First-principles data

[DFT (r2SCAN)] CdNbF6 (Fm-3m), on the lattice of PbNbF6: mean distance to the nearest neighbour = 1.999 Å, mean distance from the Cd site to its 6 nearest neighbours = 2.507 Å